compound  symmetry  theory  result
orthorhombic RbYbHfF7  Cmcm  r2SCAN  Hf quadrupolar coupling constant CQ (absolute value) 403 MHz; maximum hafnium nuclear quadrupole resonance (NQR) frequency 85.7 MHz
tetragonal HfGeAs  P4/nmm  r2SCAN  average Hf Bader charge 1.69 e; average Ge Bader charge -0.57 e; average As Bader charge -1.11 e
Co3Mn3V2O16  P1  r2SCAN+U  elastic constant C11 273 GPa; elastic constant C12 79.8 GPa; elastic constant C13 76.9 GPa; elastic constant C22 280 GPa; elastic constant C23 79.4 GPa; elastic constant C33 213 GPa
orthorhombic Cu11Sb3  Amm2  r2SCAN  formation enthalpy 0.1 eV/atom